Computed values

| formula | symmetry | case | method | result |
|---|---|---|---|---|
| ordered Zn$_{0.5}$Cd$_{0.5}$In$_{2}$O$_{4}$ | F$\bar{4}$3m | - | WC | average volume per atom 13.3 Å3/atom |
| Ga2Al2N2AsP | P2 | Si substituting for P, 1 in 4 | PET-OMAD-S (machine-learned potential) | substitutional energy 1.67 eV |